Simulation summary

According to PET-OMAD-S (machine-learned potential), PtAu2 intermetallic [Cmcm] has an energy of formation of 0.07 eV/atom.